Simulation summary

clean anatase TiO2(101), surface Ti atom (bonded to 5 O, and to N of the adsorbate; 0.7 Å below the adsorbate-free surface's top heavy atom; one of 2 alike) beside intact adsorbed SiMe2(NMe2)2, surface coverage 0.86 nm⁻² by HSE06 ΔSCF on r2SCAN+rVV10 geometries (remark: its lab check passed, but had no case like this; its calibration, in a metal, may not carry over; less sure, as electrons probably drifted into a level that the hole pulls down; less sure for a transition metal in a compound) → core-level Ti 2p3/2 binding energy (from the vacuum level of the adsorbate-free surface, calibrated to one measured line) 463.57 eV
clean TiN(100) surface, surface Ti atom (bonded to 5 N, and to C of the adsorbate; 0.1 Å below the adsorbate-free surface's top heavy atom) beside the adsorbed product of the step W(CO)6 → W(CO)5* + CO*, surface coverage 0.86 nm⁻² by r2SCAN ΔSCF on r2SCAN+rVV10 geometries (remark: its lab check passed, but had no case like this; the program warned about the relaxation's electronic state; its calibration, in a metal, may not carry over; the product may have lower forms) → core-level Ti 2p3/2 binding energy (from the Fermi level, calibrated to one measured line) 454.64 eV